First-principles data

BeZn4Se3Te2 (Imm2), -1% uniaxial strain along [010] by DFT (PBEsol) -> minimum optical phonon frequency ω_min at the Γ point (imaginary modes negative) 44.45 cm^-1
PdCu6Zn (P4/mmm) by r2SCAN meta-GGA -> DOS within ~0.2 eV of EF 0.291 states/eV per atom
Ti4NbV3Si4 (I-42m) by SevenNet-l3i5 (machine-learned potential) -> Voigt–Reuss–Hill shear modulus 43.41 GPa, Young's modulus (Voigt–Reuss–Hill average) 119.8 GPa, c11 294.6 GPa, c12 80.12 GPa, c13 106.6 GPa, c33 321.4 GPa
MgPt2Ni (Cmmm) by AM05 -> total magnetic moment per atom 0.00 Bohr magnetons per atom
Au2In3Ag (P-4m2) by r2SCAN meta-GGA -> DOS within ~0.2 eV of EF 0.354 states/eV per atom, direction-averaged Drude plasma frequency 7.160 eV, intraband plasma frequency ωp (E ∥ ab) 7.348 eV, unscreened plasma frequency along c 6.767 eV, mean ρ0 × λ over crystal directions 11.32 10⁻¹⁶ Ω m², in-plane ρ0 × λ (⊥ c) 10.85 10⁻¹⁶ Ω m²
ordered In0.8Al0.2P0.6Sb0.4 (Imm2) by SevenNet-0 (machine-learned potential) -> minimum optical phonon frequency ω_min at the Γ point (imaginary modes negative) 34.94 cm^-1
VW3 (I4/mmm) by PBEsol+DMFT -> highest long-lived on-site d-electron moment in the paramagnetic (PM) phase 0.000 μ_B, maximum short-time (τ = 0) d-shell moment 1.786 μ_B, m*/m_band 1.063
Li2CdSiTe4 (I-42m) by DFT (PBEsol) (remark: doubtful) -> effective mass of electrons 0.23 m0
Sn3Pb (Pm-3m) by DFT (PBEsol) -> volume 27.4 A^3/atom
NaBaBi (P4/nmm) by vdW-DF3-opt2 -> formation energy per atom -0.81 eV per atom
KNa2BiBr6 (R3), +0.8% biaxial strain in the (0001) plane by r2SCAN meta-GGA (remark: without LO-TO splitting) -> highest phonon wavenumber at q = 0 (without LO–TO splitting) 163 cm^-1
Nb2TaMo (C2/m) by PET-MAD-S 1.6 (machine-learned potential) -> Voigt–Reuss–Hill shear modulus 38.43 GPa, Young's modulus (Voigt–Reuss–Hill average) 105.1 GPa, Hill-averaged Poisson ratio 0.367, polycrystalline P-wave velocity 4.085 km/s, aggregate shear-wave velocity VS 1.870 km/s, Debye characteristic temperature from elastic data 241.8 K